Relaxed structures from a DFT study of an O vacancy near the interface of SiO2 on Si0.75Ge0.25(110) strained to Si

They can include metastable forms and reference structures, such as a clean host or a free molecule. Learned potentials proposed many of the starting structures, and made any amorphous part.

A reaction's end (Ge24H7O72Si128, charge +1), relaxed in r2SCAN:
231
Lattice="10.8886 0 0 0 11.5491 0 -0.1192 0.8476 31.2664" pbc="T T T"
Si 1.503 0.326 0.608
Si 7.937 2.169 0.645
Si 1.524 4.093 0.55
Si 7.979 6.089 0.605
Si 1.477 7.903 0.641
Si 2.872 6.039 0.677
Si 2.736 9.887 0.702
Si 2.908 2.202 0.78
Si 6.691 4.147 0.828
Si 6.725 8.044 0.826
Si 8.083 9.948 0.79
Si 6.636 0.223 0.853
Si 0.006 0.311 2.497
Si 9.498 2.211 2.465
Si 0.021 4.13 2.453
Si 9.497 6.034 2.453
Ge 0.019 7.96 2.559
Si 9.542 9.933 2.612
Si 4.032 6.058 2.714
Si 3.992 9.913 2.695
Si 5.352 0.254 2.785
Si 4.057 2.191 2.791
Ge 5.41 4.136 2.806
Ge 5.402 8.005 2.781
Si 1.236 0.283 4.539
Si 8.159 2.206 4.475
Si 1.283 4.172 4.49
Si 8.198 6.057 4.487
Si 6.784 0.3 4.622
Ge 2.612 2.212 4.642
Si 2.665 6.06 4.604
Si 1.294 7.956 4.606
Ge 2.64 9.913 4.635
Ge 8.184 9.915 4.596
Si 6.855 4.142 4.662
Si 6.821 7.959 4.667
Si 10.844 0.261 6.51
Ge 9.459 2.185 6.494
Ge 10.861 4.166 6.496
Si 4.072 6.059 6.509
Si 9.49 6.103 6.463
Si 10.856 7.995 6.549
Si 5.448 0.274 6.563
Ge 4.066 2.224 6.594
Si 5.461 4.16 6.559
Si 5.424 7.989 6.568
Si 4.07 9.916 6.567
Si 9.505 9.905 6.579
Ge 8.109 6.082 8.419
Ge 1.328 0.288 8.481
Si 6.778 0.285 8.497
Si 2.688 2.24 8.537
Si 8.113 2.209 8.485
Si 1.32 4.126 8.486
Si 6.762 4.121 8.501
Ge 2.704 6.068 8.479
Si 1.325 8.015 8.482
Si 6.734 8.026 8.526
Si 2.723 9.896 8.507
Si 8.133 9.918 8.497
Si 9.467 2.212 10.424
Si -0.033 4.11 10.417
Si 4.059 6.107 10.44
Ge 9.522 6.087 10.398
Si -0.002 8.043 10.437
Si 9.494 9.923 10.418
Ge 5.391 0.289 10.454
Si 10.833 0.296 10.452
Si 3.995 2.224 10.475
Ge 5.4 4.146 10.47
Si 5.409 8.012 10.482
Si 4.016 9.89 10.48
Si 2.656 2.216 12.404
Si 8.11 2.219 12.367
Si 1.293 4.127 12.362
Si 6.759 4.121 12.433
Ge 2.65 6.091 12.36
Ge 8.107 6.084 12.382
Si 1.287 8.05 12.416
Si 6.714 8.024 12.445
Si 2.682 9.935 12.43
Ge 8.143 9.924 12.393
Si 1.316 11.838 12.382
Si 6.754 11.86 12.419
Si 4.024 2.198 14.323
Ge 9.49 2.25 14.319
Si 5.382 4.109 14.347
Si -0.018 4.183 14.312
Ge 4.063 6.101 14.348
Si 9.506 6.097 14.3
Si 5.394 11.859 14.342
Si -0.042 8.007 14.37
Si 5.383 8.075 14.404
Si 9.468 9.894 14.382
Si 3.987 9.965 14.414
Ge -0.011 11.816 14.383
Si 1.413 4.116 16.183
Ge 8.05 6.123 16.184
Si 2.731 2.188 16.276
Si 6.731 4.148 16.271
Si 2.709 6.039 16.296
Si 8.062 9.951 16.263
Si 6.723 11.861 16.285
Ge 8.153 2.246 16.352
Ge 1.288 7.988 16.391
Si 6.657 8.072 16.388
Si 2.66 9.964 16.411
Si 1.281 11.893 16.406
Si 9.475 5.998 18.036
Si 0.128 4.236 18.086
Si 4.066 2.167 18.229
Si 5.385 4.092 18.188
Si 4.025 6.022 18.245
Si 9.371 10.006 18.183
Si 5.427 11.798 18.241
Si 10.643 8.016 18.275
Si 9.509 2.44 18.354
Si 5.278 7.979 18.374
Si 3.958 9.989 18.404
Si 10.77 11.891 18.36
O 8.492 5.46 19.291
H 3.176 2.224 19.428
O 1.004 4.381 19.493
O 8.438 10.053 19.544
O 3.09 6.013 19.594
O 6.416 11.781 19.568
O 6.487 3.86 19.673
O 0.799 11.628 19.697
Si 8.264 3.929 19.782
O 6.095 7.693 19.795
O 3.072 10.297 19.771
Si 1.882 5.363 20.442
H 6.003 3.799 20.526
Si 7.393 10.854 20.47
Si 0.243 7.94 20.556
Si 1.732 10.664 20.617
O 0.985 6.566 21.036
O 1.033 9.271 21.03
H 9.803 7.971 21.192
O 8.585 3.872 21.349
Si 6.085 8.198 21.329
O 6.599 9.736 21.324
O 8.13 11.874 21.485
O 2.496 4.498 21.648
O 4.603 8.21 21.991
O 1.962 11.45 21.992
O 6.965 7.193 22.264
O 4.987 3.905 22.411
O 3.115 2.083 22.571
Si 3.373 3.668 22.69
Si 8.83 4.538 22.82
O 9.188 6.12 22.834
O 6.609 1.949 22.935
Si 7.749 0.804 22.986
Si 2.112 0.97 23.188
Si 8.122 7.212 23.42
Si 6.113 3.372 23.496
O 10.043 3.749 23.505
O 7.398 4.346 23.567
Si 4.447 8.333 23.604
O 8.439 8.803 23.628
O 9.061 1.325 23.729
O 0.749 1.695 23.668
O 7.11 11.128 23.779
O 3.215 9.28 23.991
Si 10.252 2.296 24.204
O 3.019 4.074 24.217
O 4.131 6.854 24.202
O 5.84 8.914 24.212
Si 7.268 9.662 24.397
O 2.735 11.78 24.486
O 0.807 10.111 24.838
O 5.403 3.306 24.948
H 0.361 9.266 24.927
O 7.884 6.74 24.968
Si 2.409 10.27 24.992
Si 3.959 3.803 25.523
Si 3.635 6.689 25.744
O 10.138 2.493 25.807
O 2.03 6.925 25.853
O 7.618 9.86 25.961
O 10.31 7.131 26.088
O 9.099 4.843 26.333
O 4.061 5.224 26.29
Si 8.837 6.436 26.253
H 6.716 12.211 26.418
O 3.332 2.674 26.472
O 2.887 10.015 26.519
O 4.398 7.841 26.564
Si 0.817 7.022 26.919
Si 9.484 3.408 26.977
Si 6.805 10.86 26.972
O 5.341 10.255 27.187
Si 4.097 9.261 27.286
O 8.144 2.778 27.639
O 8.134 7.024 27.581
O 1.419 1.313 27.755
Si 2.696 2.287 27.905
O 0.859 5.76 27.894
O 1.016 8.311 27.856
O 10.506 3.557 28.222
O 7.517 10.896 28.419
O 9.907 12.044 28.533
O 2.217 3.648 28.65
O 9.708 9.444 28.705
O 3.777 1.497 28.816
Si 0.822 4.45 28.817
O 3.862 8.864 28.838
O 7.423 4.955 28.912
Si 0.585 12.134 28.934
Si 7.474 3.357 29.001
Si 7.445 6.555 28.966
Si 0.385 9.192 29.04
O 5.945 2.866 29.085
O 5.934 7.141 29.062
O 1.149 10.621 29.099
Si 8.966 10.835 29.083
Si 4.783 7.979 29.845
Si 4.814 2.077 29.914
O 8.325 2.916 30.32
O 8.333 7.001 30.262
O 0.714 1.346 30.362
O 0.59 4.841 30.366
O 0.511 8.519 30.501
O 3.804 6.974 30.658
O 8.878 10.936 30.689
O 5.527 0.917 30.783
O 5.529 9.005 30.843
H 3.57 10.753 30.836
O 3.992 3.055 30.905
H 5.594 5.026 30.98

A reaction's end (Ge24H7O72Si128, charge +1), relaxed in r2SCAN:
231
Lattice="10.8886 0 0 0 11.5491 0 -0.1192 0.8476 31.2664" pbc="T T T"
Si 1.525 4.099 0.55
Si 1.504 0.327 0.608
Si 7.939 2.172 0.646
Si 7.982 6.087 0.603
Si 1.477 7.906 0.647
Si 2.874 6.044 0.673
Si 2.738 9.888 0.702
Si 2.909 2.205 0.78
Si 6.692 4.148 0.828
Si 6.73 8.044 0.826
Si 8.088 9.948 0.794
Si 6.645 0.223 0.864
Si 0.011 0.314 2.497
Si 9.504 2.215 2.463
Si 0.026 4.133 2.454
Si 9.501 6.036 2.451
Ge 0.023 7.961 2.564
Si 9.549 9.935 2.613
Si 4.036 6.061 2.71
Si 3.997 9.915 2.693
Si 5.355 0.257 2.79
Si 4.056 2.192 2.792
Ge 5.411 4.137 2.804
Ge 5.407 8.006 2.781
Si 1.241 0.285 4.538
Si 8.164 2.208 4.472
Si 1.288 4.175 4.49
Si 8.203 6.058 4.485
Si 6.79 0.303 4.623
Ge 2.615 2.214 4.644
Si 2.671 6.062 4.6
Si 1.3 7.957 4.607
Ge 2.646 9.915 4.633
Ge 8.188 9.917 4.595
Si 6.859 4.144 4.656
Si 6.827 7.961 4.665
Si 10.849 0.262 6.508
Ge 9.466 2.187 6.49
Ge -0.022 4.168 6.495
Si 4.079 6.061 6.504
Si 9.495 6.106 6.462
Si 10.861 7.997 6.548
Si 5.454 0.276 6.562
Ge 4.072 2.226 6.592
Si 5.467 4.161 6.551
Si 5.431 7.99 6.565
Si 4.078 9.917 6.563
Si 9.51 9.907 6.578
Ge 8.115 6.084 8.419
Ge 1.336 0.289 8.476
Si 6.784 0.288 8.494
Si 2.695 2.241 8.534
Si 8.12 2.211 8.48
Si 1.328 4.128 8.484
Si 6.768 4.123 8.49
Ge 2.711 6.071 8.472
Si 1.332 8.017 8.477
Si 6.74 8.028 8.523
Si 2.731 9.897 8.502
Si 8.137 9.919 8.495
Si 10.841 0.296 10.445
Si 9.476 2.212 10.416
Si -0.028 4.112 10.413
Si 4.066 6.109 10.431
Ge 9.53 6.089 10.398
Si 0.004 8.045 10.43
Si 9.501 9.925 10.415
Ge 5.399 0.291 10.451
Si 4.002 2.225 10.47
Ge 5.407 4.148 10.455
Si 5.417 8.013 10.48
Si 4.024 9.891 10.475
Ge 2.654 6.096 12.349
Si 2.66 2.215 12.398
Si 8.122 2.221 12.357
Si 1.301 4.129 12.357
Si 6.769 4.122 12.411
Ge 8.119 6.083 12.387
Si 6.727 8.024 12.442
Si 1.291 8.053 12.407
Si 2.691 9.934 12.423
Ge 8.154 9.925 12.393
Si 1.322 11.836 12.374
Si 6.767 11.862 12.412
Si 4.035 2.2 14.307
Ge 9.495 2.248 14.317
Si 5.394 4.109 14.313
Si -0.012 4.183 14.309
Ge 4.077 6.101 14.324
Si 9.513 6.099 14.314
Si 5.403 11.862 14.328
Si -0.035 8.008 14.362
Si 5.399 8.073 14.4
Si 9.473 9.896 14.389
Si 4.003 9.965 14.401
Ge -0.004 11.817 14.376
Si 1.476 4.117 16.152
Si 6.694 4.145 16.25
Ge 8.048 6.099 16.197
Si 2.77 2.176 16.278
Ge 8.137 2.255 16.331
Si 2.752 6.049 16.291
Si 8.051 9.955 16.265
Si 6.713 11.864 16.28
Ge 1.319 7.991 16.364
Si 6.661 8.063 16.396
Si 2.678 9.971 16.395
Si 1.298 11.899 16.39
Si 0.048 4.208 17.934
Si 9.484 6.032 18.064
Si 4.102 2.192 18.232
Si 4.078 5.966 18.228
Si 10.658 8.048 18.226
Si 9.37 10.034 18.177
Si 5.421 11.794 18.243
Si 5.502 4.069 18.27
Si 10.778 11.917 18.332
Si 9.464 2.444 18.365
Si 5.265 7.965 18.377
Si 3.955 9.983 18.397
H 3.172 2.214 19.41
O 8.623 5.505 19.378
O 6.583 3.87 19.525
O 3.044 5.954 19.535
O 6.429 11.75 19.548
O 0.987 4.269 19.591
O 8.486 10.076 19.57
O 0.801 11.681 19.689
Si 8.19 3.97 19.781
O 6.092 7.693 19.793
O 3.041 10.282 19.75
H 1.059 3.379 19.972
Si 1.921 5.427 20.515
Si 0.192 7.981 20.507
Si 7.403 10.854 20.478
Si 1.714 10.68 20.599
O 0.941 6.588 20.978
O 0.981 9.3 21.007
H 9.76 7.971 21.151
O 8.611 3.845 21.333
Si 6.089 8.19 21.329
O 6.615 9.723 21.321
O 8.099 11.892 21.502
O 2.435 4.534 21.723
O 4.603 8.205 21.991
O 1.956 11.447 21.982
O 6.961 7.185 22.265
O 4.912 3.949 22.501
O 3.022 2.113 22.557
Si 3.333 3.678 22.762
Si 8.81 4.52 22.796
O 9.182 6.106 22.822
Si 7.689 0.816 23
O 6.534 1.942 22.965
Si 2.067 0.965 23.186
Si 8.121 7.198 23.415
Si 6.076 3.389 23.503
O 10.025 3.743 23.506
O 7.381 4.338 23.549
O 0.68 1.649 23.649
Si 4.449 8.328 23.607
O 8.439 8.791 23.623
O 8.988 1.345 23.764
O 7.077 11.111 23.773
O 3.229 9.293 23.99
Si 10.207 2.29 24.21
O 4.108 6.852 24.203
O 5.846 8.885 24.218
O 2.958 4.041 24.293
Si 7.267 9.65 24.392
O 2.708 11.788 24.48
O 0.806 10.093 24.824
H 0.363 9.25 24.941
O 5.4 3.329 24.982
O 7.888 6.73 24.965
Si 2.404 10.272 24.988
Si 3.958 3.804 25.567
O 10.136 2.489 25.815
Si 3.626 6.696 25.751
O 2.022 6.937 25.856
O 7.625 9.855 25.954
O 10.307 7.129 26.097
O 9.1 4.839 26.341
O 4.048 5.238 26.314
Si 8.835 6.429 26.254
H 6.743 12.215 26.409
O 3.36 2.67 26.527
O 2.877 10.023 26.518
O 4.393 7.854 26.559
Si 0.813 7.017 26.927
Si 9.481 3.403 26.984
Si 6.812 10.861 26.959
O 5.336 10.274 27.156
Si 4.097 9.276 27.278
O 8.139 2.775 27.642
O 8.127 7.018 27.579
O 1.415 1.309 27.766
Si 2.693 2.277 27.941
O 0.868 5.745 27.889
O 1.013 8.3 27.873
O 10.501 3.552 28.232
O 7.51 10.884 28.415
O 9.899 12.036 28.53
O 2.209 3.635 28.685
O 9.701 9.436 28.709
Si 0.815 4.446 28.827
O 3.875 8.886 28.833
O 3.759 1.476 28.86
O 7.402 4.951 28.91
Si 0.575 12.128 28.94
Si 7.464 3.352 29.001
Si 7.438 6.551 28.963
Si 0.377 9.187 29.05
O 5.938 2.848 29.083
O 5.932 7.147 29.06
O 1.141 10.616 29.106
Si 8.958 10.829 29.081
Si 4.784 7.99 29.841
Si 4.816 2.067 29.931
O 8.319 2.918 30.319
O 8.331 6.992 30.259
O 0.699 1.34 30.368
O 0.579 4.853 30.372
O 0.501 8.52 30.515
O 3.799 6.988 30.649
O 8.871 10.936 30.686
O 5.534 0.911 30.798
O 5.534 9.009 30.844
H 3.571 10.751 30.834
O 4.008 3.059 30.921
H 5.596 5.032 30.979

A reaction's end (Ge24H7O72Si128, charge +1), relaxed in r2SCAN:
231
Lattice="10.8886 0 0 0 11.5491 0 -0.1192 0.8476 31.2664" pbc="T T T"
Si 1.504 0.326 0.608
Si 1.527 4.099 0.552
Si 7.985 6.088 0.595
Si 1.476 7.906 0.647
Si 7.938 2.172 0.653
Si 2.875 6.044 0.677
Si 2.738 9.888 0.704
Si 2.907 2.204 0.784
Si 6.692 4.151 0.828
Si 6.733 8.046 0.822
Si 8.089 9.952 0.796
Si 6.642 0.224 0.867
Si 9.5 6.036 2.449
Si 0.01 0.313 2.497
Si 9.503 2.214 2.466
Si 0.025 4.134 2.454
Ge 0.023 7.961 2.565
Si 9.548 9.935 2.616
Si 4.036 6.063 2.713
Si 3.996 9.914 2.695
Si 5.353 0.258 2.792
Si 4.057 2.194 2.794
Ge 5.411 4.14 2.804
Ge 5.41 8.007 2.777
Si 1.241 0.285 4.538
Si 8.163 2.209 4.474
Si 1.287 4.176 4.49
Si 8.203 6.059 4.486
Si 6.789 0.303 4.625
Ge 2.615 2.216 4.646
Si 2.67 6.063 4.604
Si 1.299 7.958 4.61
Ge 2.645 9.914 4.634
Ge 8.188 9.917 4.599
Si 6.858 4.145 4.658
Si 6.826 7.961 4.666
Si 10.849 0.263 6.509
Ge 9.465 2.188 6.491
Ge -0.023 4.169 6.496
Si 4.077 6.061 6.509
Si 9.493 6.106 6.465
Si 5.453 0.276 6.564
Ge 4.071 2.227 6.595
Si 5.466 4.162 6.554
Si 5.43 7.99 6.566
Si 10.859 7.997 6.551
Si 4.076 9.917 6.566
Si 9.509 9.908 6.581
Ge 8.114 6.085 8.424
Ge 1.335 0.29 8.478
Si 6.782 0.288 8.496
Si 2.693 2.242 8.537
Si 8.117 2.212 8.481
Si 1.326 4.129 8.486
Si 6.766 4.124 8.494
Ge 2.71 6.072 8.479
Si 1.33 8.017 8.482
Si 6.739 8.028 8.525
Si 2.728 9.897 8.505
Si 8.136 9.92 8.499
Si 10.839 0.298 10.447
Si 9.475 2.214 10.415
Si -0.028 4.114 10.415
Si 4.064 6.11 10.441
Ge 9.528 6.09 10.406
Si 0.003 8.045 10.435
Si 9.5 9.926 10.419
Ge 5.396 0.291 10.454
Si 3.999 2.227 10.475
Ge 5.405 4.149 10.46
Si 5.415 8.014 10.482
Si 4.021 9.891 10.478
Si 2.657 2.217 12.402
Si 8.119 2.222 12.354
Si 1.296 4.131 12.361
Si 6.767 4.124 12.416
Ge 2.654 6.095 12.363
Ge 8.117 6.085 12.397
Si 1.288 8.05 12.415
Si 6.724 8.024 12.443
Si 2.685 9.934 12.426
Ge 8.152 9.925 12.398
Si 1.32 11.838 12.377
Si 6.765 11.862 12.413
Si 4.032 2.203 14.313
Ge 9.498 2.253 14.305
Si 5.388 4.112 14.318
Si -0.009 4.187 14.315
Ge 4.07 6.103 14.347
Si 9.506 6.096 14.33
Si 5.399 11.863 14.329
Si -0.037 8.003 14.374
Si 5.394 8.073 14.398
Si 9.474 9.892 14.393
Si 4 9.964 14.401
Ge -0.007 11.817 14.378
Si 1.448 4.124 16.169
Ge 8.039 6.103 16.22
Si 2.763 2.196 16.281
Ge 8.134 2.256 16.312
Si 6.687 4.146 16.256
Si 2.75 6.036 16.32
Si 8.05 9.95 16.268
Si 6.717 11.862 16.275
Ge 1.317 7.983 16.378
Si 6.652 8.064 16.392
Si 2.674 9.966 16.395
Si 1.312 11.902 16.383
Si 0.153 4.25 18.059
Si 9.505 6.015 18.057
Si 4.084 2.186 18.242
Si 10.656 8.041 18.244
Si 9.379 10.027 18.173
Si 5.417 11.803 18.229
Si 9.548 2.443 18.275
Si 5.479 4.062 18.27
Si 4.064 5.965 18.283
Si 10.798 11.893 18.323
Si 5.259 7.965 18.369
Si 3.96 9.985 18.391
H 3.167 2.199 19.422
O 8.642 5.472 19.408
O 6.594 3.843 19.533
O 0.984 4.368 19.5
O 6.424 11.767 19.545
Si 8.204 3.919 19.602
O 3.106 5.955 19.625
O 8.5 10.105 19.575
O 0.792 11.649 19.692
O 6.115 7.731 19.782
O 3.059 10.292 19.753
Si 1.859 5.358 20.448
Si 0.227 7.958 20.521
Si 7.405 10.876 20.462
Si 1.724 10.668 20.598
O 0.965 6.584 21
O 1.01 9.286 21.019
H 9.786 7.985 21.158
O 8.748 3.725 21.3
Si 6.1 8.22 21.314
O 6.634 9.752 21.333
H 9.205 2.868 21.367
O 8.088 11.933 21.497
O 2.37 4.519 21.722
O 4.624 8.228 21.992
O 1.958 11.439 21.985
O 6.984 7.209 22.243
O 4.872 3.951 22.467
O 3.03 2.104 22.593
Si 3.281 3.691 22.734
O 9.185 6.108 22.777
Si 8.832 4.55 22.864
Si 7.656 0.81 23.002
O 6.504 1.937 22.955
Si 2.069 0.954 23.185
O 7.351 4.335 23.424
Si 8.128 7.221 23.396
Si 6.024 3.389 23.459
O 10.024 3.728 23.52
O 0.662 1.627 23.645
Si 4.46 8.329 23.605
O 8.457 8.801 23.644
O 8.961 1.386 23.73
O 7.078 11.109 23.788
O 3.249 9.3 23.998
Si 10.21 2.26 24.236
O 4.117 6.854 24.199
O 5.864 8.87 24.228
O 2.947 4.055 24.283
Si 7.272 9.647 24.411
O 2.687 11.784 24.495
O 0.807 10.062 24.825
O 7.913 6.692 24.928
H 0.387 9.202 24.897
O 5.404 3.366 24.957
Si 2.403 10.262 24.994
Si 3.947 3.815 25.549
Si 3.626 6.7 25.744
O 10.124 2.464 25.829
O 2.022 6.95 25.847
O 7.63 9.861 25.969
O 10.308 7.111 26.084
Si 8.839 6.413 26.244
O 9.097 4.817 26.317
O 4.04 5.241 26.31
H 6.731 12.214 26.41
O 3.371 2.668 26.51
O 2.875 10.02 26.524
O 4.394 7.854 26.556
Si 0.815 7.017 26.921
Si 9.477 3.394 26.997
Si 6.808 10.866 26.973
O 5.337 10.268 27.165
Si 4.095 9.272 27.283
O 8.118 7.004 27.557
O 8.136 2.768 27.65
O 1.421 1.309 27.755
Si 2.703 2.275 27.925
O 0.874 5.739 27.874
O 0.997 8.297 27.869
O 10.504 3.556 28.231
O 7.511 10.902 28.423
O 9.906 12.042 28.526
O 2.216 3.635 28.665
O 9.696 9.444 28.711
O 3.766 1.475 28.847
Si 0.827 4.446 28.822
O 3.869 8.876 28.835
O 7.406 4.948 28.898
Si 0.584 12.129 28.934
Si 7.459 3.351 29.009
Si 7.436 6.548 28.955
O 5.93 7.144 29.049
Si 0.372 9.188 29.05
O 5.934 2.852 29.085
O 1.143 10.614 29.095
Si 8.962 10.841 29.087
Si 4.785 7.985 29.841
Si 4.812 2.066 29.93
O 8.33 6.992 30.246
O 8.318 2.919 30.323
O 0.712 1.341 30.36
O 0.593 4.855 30.364
O 0.499 8.522 30.512
O 3.805 6.983 30.653
O 8.878 10.95 30.691
O 5.533 0.912 30.797
O 5.541 9.008 30.835
H 3.569 10.751 30.834
O 3.997 3.056 30.914
H 5.6 5.027 30.975

A reaction's end (Ge24H7O72Si128, charge +1), relaxed in r2SCAN:
231
Lattice="10.8886 0 0 0 11.5491 0 -0.1192 0.8476 31.2664" pbc="T T T"
Si 1.517 4.101 0.547
Si 1.498 0.328 0.611
Si 7.935 2.167 0.637
Si 7.975 6.084 0.617
Si 1.469 7.906 0.647
Si 2.868 6.044 0.674
Si 2.731 9.888 0.699
Si 2.904 2.207 0.774
Si 6.688 4.143 0.83
Si 6.722 8.042 0.833
Si 8.081 9.944 0.799
Si 6.638 0.221 0.856
Si 0.007 0.31 2.499
Si 9.499 2.21 2.456
Si 0.022 4.128 2.453
Si 9.499 6.032 2.456
Ge 0.019 7.958 2.565
Si 9.545 9.931 2.615
Si 4.032 6.056 2.709
Si 3.991 9.911 2.689
Si 5.349 0.254 2.783
Si 4.05 2.188 2.788
Ge 5.405 4.131 2.804
Ge 5.4 8.002 2.785
Si 1.239 0.278 4.536
Si 8.16 2.202 4.464
Si 1.285 4.168 4.487
Si 8.2 6.052 4.486
Si 6.786 0.297 4.616
Ge 2.612 2.207 4.642
Si 2.667 6.055 4.599
Si 1.298 7.951 4.606
Ge 2.643 9.909 4.63
Ge 8.184 9.911 4.595
Si 6.856 4.137 4.654
Si 6.824 7.954 4.665
Si 10.847 0.254 6.503
Ge 9.464 2.179 6.48
Ge -0.024 4.159 6.491
Si 5.465 4.153 6.549
Si 4.078 6.052 6.501
Si 9.494 6.097 6.459
Si 10.859 7.988 6.545
Si 5.453 0.267 6.556
Ge 4.072 2.217 6.588
Si 5.429 7.981 6.564
Si 4.077 9.908 6.558
Si 9.508 9.898 6.575
Ge 8.116 6.072 8.415
Ge 1.338 0.278 8.467
Si 6.785 0.276 8.486
Si 2.695 2.23 8.529
Si 8.119 2.2 8.469
Si 1.328 4.117 8.478
Si 6.769 4.112 8.487
Ge 2.71 6.06 8.469
Si 1.332 8.006 8.473
Si 6.741 8.016 8.52
Si 2.731 9.885 8.497
Si 8.138 9.908 8.492
Si 10.844 0.282 10.434
Si 9.48 2.199 10.399
Si -0.022 4.098 10.408
Si 4.067 6.095 10.428
Ge 9.534 6.075 10.39
Si 0.008 8.031 10.427
Si 9.504 9.911 10.41
Ge 5.397 11.827 10.441
Si 4.003 2.213 10.464
Ge 5.407 4.135 10.451
Si 5.418 7.998 10.474
Si 4.026 9.876 10.467
Si 8.118 2.205 12.331
Si 2.667 2.201 12.395
Si 1.306 4.113 12.351
Si 6.771 4.109 12.407
Ge 2.663 6.077 12.35
Ge 8.123 6.068 12.376
Si 1.298 8.034 12.404
Si 6.729 8.006 12.434
Si 2.696 9.915 12.417
Ge 8.151 9.909 12.384
Si 1.332 11.82 12.357
Si 6.765 11.846 12.4
Si 4.04 2.187 14.308
Ge 9.511 2.232 14.269
Si 5.405 4.091 14.319
Si -0.005 4.17 14.301
Ge 4.079 6.081 14.334
Si 9.518 6.082 14.3
Ge -0.001 11.791 14.349
Si 5.407 11.843 14.32
Si -0.032 7.994 14.356
Si 5.408 8.048 14.396
Si 4.015 9.941 14.392
Si 9.474 9.874 14.374
Si 1.439 4.11 16.165
Ge 8.061 6.086 16.185
Si 2.767 2.184 16.274
Ge 8.136 2.222 16.276
Si 6.708 4.135 16.263
Si 2.728 6.04 16.287
Si 8.07 9.923 16.263
Si 6.727 11.827 16.265
Si 1.343 11.868 16.331
Ge 1.308 7.984 16.364
Si 6.669 8.041 16.392
Si 2.708 9.937 16.394
Si 9.508 6.003 18.03
Si 9.738 2.33 18.069
Si 0.176 4.256 18.092
Si 4.092 2.177 18.232
Si 5.424 4.098 18.233
Si 4.026 5.994 18.239
Si 9.387 9.969 18.18
Si 5.441 11.8 18.229
Si 10.685 8.004 18.262
Si -0.026 11.782 18.287
Si 5.283 7.951 18.378
Si 3.994 9.975 18.404
H 8.657 2.896 19.295
H 3.177 2.188 19.413
O 8.583 5.565 19.354
O 1.01 4.36 19.516
O 6.461 11.771 19.527
O 6.44 4 19.576
O 3.083 5.992 19.587
O 8.512 10.092 19.573
O 0.86 11.593 19.647
O 6.109 7.678 19.798
O 3.117 10.266 19.78
Si 7.977 4.209 19.939
Si 1.893 5.353 20.464
Si 7.419 10.87 20.47
Si 0.26 7.938 20.554
Si 1.774 10.65 20.613
O 0.987 6.561 21.034
O 1.056 9.266 21.026
H 9.814 7.975 21.178
Si 6.104 8.2 21.329
O 6.619 9.738 21.299
O 8.457 4.002 21.429
O 8.101 11.912 21.5
O 2.48 4.514 21.694
O 4.624 8.211 21.997
O 1.975 11.466 21.973
O 6.999 7.213 22.269
O 4.951 3.979 22.544
O 3.103 2.105 22.593
Si 3.357 3.692 22.749
Si 8.789 4.579 22.92
O 9.198 6.149 22.931
Si 7.713 0.836 23.006
O 6.602 2.001 22.984
Si 2.105 0.98 23.184
O 10.017 3.732 23.494
Si 8.122 7.258 23.46
Si 6.087 3.413 23.568
Si 4.453 8.333 23.61
O 8.436 8.85 23.644
O 0.724 1.68 23.654
O 7.384 4.376 23.704
O 9.04 1.306 23.763
O 7.052 11.151 23.771
O 3.221 9.286 23.984
Si 10.235 2.286 24.207
O 4.128 6.858 24.213
O 5.843 8.911 24.224
O 2.959 4.06 24.281
Si 7.251 9.697 24.406
O 2.715 11.779 24.482
O 0.8 10.091 24.818
H 0.358 9.245 24.92
O 5.378 3.3 25.024
O 7.863 6.806 25.01
Si 2.398 10.266 24.983
Si 3.928 3.807 25.568
O 10.139 2.511 25.809
Si 3.629 6.7 25.755
O 2.026 6.956 25.856
O 7.607 9.909 25.966
O 10.308 7.147 26.105
O 9.091 4.864 26.325
O 4.034 5.239 26.321
Si 8.832 6.46 26.272
O 3.306 2.681 26.524
O 2.866 10.012 26.515
H 6.703 12.252 26.456
O 4.397 7.854 26.571
Si 0.818 7.031 26.928
Si 9.475 3.428 26.97
Si 6.785 10.891 26.985
O 5.317 10.286 27.173
Si 4.086 9.276 27.284
O 8.134 2.794 27.628
O 8.144 7.034 27.611
O 1.392 1.314 27.779
Si 2.67 2.282 27.946
O 0.879 5.756 27.887
O 1.011 8.309 27.882
O 10.486 3.58 28.225
O 7.49 10.891 28.438
O 9.88 12.041 28.539
O 2.192 3.635 28.705
O 9.69 9.439 28.708
Si 0.806 4.461 28.828
O 3.864 8.885 28.84
O 3.749 1.484 28.852
O 7.395 4.957 28.915
Si 7.459 3.358 28.992
Si 7.437 6.556 28.98
Si 0.555 12.133 28.951
O 5.934 2.849 29.075
O 5.932 7.153 29.07
Si 0.364 9.191 29.055
O 1.124 10.622 29.12
Si 8.945 10.828 29.089
Si 4.778 7.992 29.846
Si 4.81 2.07 29.922
O 8.313 2.917 30.31
O 8.329 6.99 30.277
O 0.677 1.344 30.38
O 0.564 4.868 30.373
O 0.486 8.521 30.519
O 3.795 6.985 30.653
O 8.871 10.926 30.696
O 5.529 0.911 30.789
H 3.563 10.751 30.831
O 4.006 3.059 30.919
O 5.524 9.01 30.854
H 5.593 5.032 30.98
